DFT results

* MgNi₂O₃ (space group Fm3̄m, cubic): r2SCAN enthalpy of formation -1.78 eV/atom
* tetragonal calcium titanium trioxide perovskite: r2SCAN+rVV10 enthalpy of formation -3.49 eV/atom; vs measured: CaTiO3 (orthorhombic perovskite, Pnma): formation enthalpy -1660.6 kJ/mol (298 K)
* MgBe4TeSe4 (space group P21): r2SCAN+rVV10 enthalpy of formation -0.91 eV/atom
* CoNi2 (space group P-3m1): OFR2 enthalpy of formation 0.00 eV/atom